Crystal, Space group, Case, Method, Remark, "Equilibrium activation energy Q for diffusion via Ru vacancies in the Ru-rich limit, measured from its lowest-energy site [eV]", "Equilibrium Ea for Ru-vacancy-assisted diffusion from the ground-state site, Al-rich [eV]"
cubic ruthenium aluminide (RuAl), Pm-3m, "tin impurity atoms dissolved, chemical-potential range limited by precipitation of the pure elements or by vacancies forming spontaneously, without other compounds as competing phases", optB86b-vdW on r²SCAN geometries, the same calculation in r2SCAN missed its lab check; may not be converged with the cell's size; this route is in doubt, 5.04, 2.58